First-principles data

We ran MEAM (force field) on Pt7V (Fm-3m) (under 8 GPa pressure) and found that its volume is 14.4 Å³/atom.
We ran r²SCAN on post-perovskite magnesium metagermanate (Cmcm) and found that its mean electron mass is 0.31 m_e.
When Cu2BaO2 (I41/amd) (+2% equibiaxial strain in (001)) is calculated with GGA-PBEsol, the energy relative to the unstrained cell is 2.402 meV/atom.
When SnLi8 (I4/mmm) is calculated with DFT-LDA, the calculated band gap is 0.00 eV.